Simulation summary

When MgHg2SSe2 (P3m1) is calculated with PET-OMat-S (machine-learned potential), the lowest optical phonon at the zone centre (negative if imaginary) is -71.65 cm⁻¹.
When InHBr2 (I4/mcm) is calculated with WC, the formation energy is -0.67 eV/atom.
We ran DFT-HSE06 on WNi7 (P-6m2) (remark: doubtful: a missing or small moment may come from starting with too little spin, or none) and found that its formation energy is 0.20 eV/atom.
When NbWMoSe6 (Cm) (external pressure of 3 GPa) is calculated with rVV10, the density of states within about 0.2 eV of the Fermi level is 0.429 states/eV per atom.
We ran DFT-HSE06 on InGa4Al2Sb7 (R3m) (biaxially strained by -3% in the (0001) plane) and found that its theoretical band gap is 0.74 eV.
When Pb2SnHf3O9 (Cmmm) is calculated with MACE-MPA-0 (machine-learned potential) (remark: without LO-TO splitting), the highest zone-center phonon is 766 cm-1.
We ran MN15-L on Cd4Hg2SeTe5 (Cm) and found that its theoretical smallest direct gap is 0.419 eV.
We ran MACE-MPA-0 (machine-learned potential) on AgCu2AsSe3S (Cm) and found that its volume is 22.6 Å³/atom.
We ran TM on TaPt3 (Pm-3m) (-2% biaxial strain in the (110) plane) and found that its density of states within about 0.2 eV of the Fermi level is 1.102 states/eV per atom, its mean Fermi velocity is 2.620 10⁵ m/s, its energy relative to the unstrained cell is 12.11 meV/atom and its mean in-plane stress, positive in tension is -5.796 GPa.
When NbCoSe2 (P-4m2) (+3.6% biaxial (001) strain at constant perpendicular cell length) is calculated with r2SCAN+rVV10, the mean in-plane stress, positive in tension is 4.529 GPa.
When C6H6BFO2 (P2_1/c) (biaxially strained by +1% in the (010) plane) is calculated with rVV10, the theoretical band gap is 3.71 eV.
When HfTiGe (P4/nmm) (+3% biaxial (110) strain at constant perpendicular cell length) is calculated with DFT-r2SCAN, the density of states within about 0.2 eV of the Fermi level is 0.780 states/eV per atom, the energy relative to the unstrained cell is 32.49 meV/atom and the mean in-plane stress, positive in tension is 9.368 GPa.
We ran r2SCAN+rVV10 on Co3IrGe4 (C2/m) and found that its density of states within about 0.2 eV of the Fermi level is 0.514 states/eV per atom.
When Re3HfS4Te4 (R3m) is calculated with DFT-HSE06 (remark: doubtful: it includes the strain energy of another functional's geometry), the formation energy is -0.59 eV/atom.
When Ca2Ir4InGe3 (P-4m2) is calculated with DFT-PBEsol (remark: without LO-TO splitting), the highest zone-center phonon is 284 cm-1.
We ran BLYP on Ga5N3P2 (R3m) and found that its density of states within about 0.2 eV of the Fermi level is 0.046 states/eV per atom.
We ran DFT-PBEsol on Na2CrO4 (R-3) (+1% biaxial strain in the (0001) plane, other dimensions held) (remark: without LO-TO splitting) and found that its highest zone-center phonon is 955 cm-1.
We ran PBEsol+DMFT on CoCu6 (C2/m) and found that its largest lasting moment of a d shell in the paramagnet is 0.988 μB, its largest instantaneous moment of a d shell is 1.606 μB and its mass enhancement of the quasiparticles is 2.339.
When AuGa3As2Se2 (P-4m2) is calculated with rev-vdW-DF2, the volume is 24.2 Å³/atom.
We ran r2SCAN+rVV10 on P2Se (P-3m1) and found that its density is 3.974 g/cm³, its mean distance to the nearest neighbour is 2.424 Å, its lattice constant a is 3.502 Å, its lattice constant c is 16.63 Å and its mean distance from the P site to its first shell of neighbours is 2.650 Å.
When SrAuO2 (C2/m) (-0.5% [010] uniaxial strain) is calculated with DFT-PBEsol (remark: doubtful), the hole mass (harmonic mean over directions) is 1.359 m_e.
When GaAl2P3 (Cc) (+2% uniaxial strain along [100], other dimensions held) is calculated with GFN1-xTB (tight binding), the energy relative to the unstrained cell is 3.313 meV/atom and the uniaxial stress, positive in tension is 2.425 GPa.
When Ru5Au (P4/mmm) is calculated with MS0, the density of states within about 0.2 eV of the Fermi level is 1.040 states/eV per atom.
When TiZnAl (P6_3/mmc) (+1% [1-100] uniaxial strain) is calculated with DFT-r2SCAN (remark: doubtful), the density of states within about 0.2 eV of the Fermi level is 0.478 states/eV per atom.
We ran DFT-PBEsol on Fr2TeCl6 (Fm-3m) (+2.4% biaxial (110) strain at constant perpendicular cell length) (remark: doubtful) and found that its hole mass (harmonic mean over directions) is 2.436 m_e.
When DyPtSb (I-4m2) is calculated with PBEsol+SOC, the magnetic moment is 0.00 μB/atom.
We ran PET-OMat-S (machine-learned potential) on GeBi2Se4 (R-3m) (-1.6% biaxial strain in the (0001) plane) and found that its volume is 26.2 Å³/atom.
We ran PET-MAD-S 1.6 (machine-learned potential) on LaHg2Al (Fm-3m) (remark: without LO-TO splitting) and found that its highest zone-center phonon is 148 cm-1.
We ran DFT-HSE06 on Sn2Te (P6_3/mmc) and found that its bulk modulus is 46 GPa.
We ran PET-OMAD-S (machine-learned potential) on Al2GeSe (I-42d) (external pressure of 4 GPa) and found that its elastic constant C44 is 35.92 GPa, its Poisson's ratio (Hill average) is 0.336, its longitudinal speed of sound in a polycrystal is 5.417 km/s, its transverse speed of sound in a polycrystal is 2.694 km/s and its elastic Debye temperature is 319.9 K.
When TaNbBi2P2 (Pm) is calculated with SevenNet-l3i5 (machine-learned potential) (remark: doubtful: it relaxed to a cell whose proportions differ from the given one's by over 8%), the lowest optical phonon at the zone centre (negative if imaginary) is 27.80 cm⁻¹.
When CsLaSn2O6 (P4/mmm) (-1% [001] uniaxial strain) is calculated with DFT-r2SCAN, the theoretical smallest direct gap is 2.168 eV.